{"compound": "P at the [1-10]-tilt Σ3 (111) symmetric grain boundary in bcc Mo", "system": "interstitial, 5.82 solute atoms/nm²", "method": "LAK + Landauer transport", "remark": "the same calculation in r2SCAN missed its lab check on pure metals' clean boundaries; the solute changed the boundary's structure; may not be converged", "solute-induced increase in specific grain boundary resistance [fΩ m²]": 0.471, "resistance-area product [fΩ m²]": 1.28, "R̄ [%]": 59.8, "area-normalized Landauer conductance [×10¹⁵ S/m²]": 0.4675}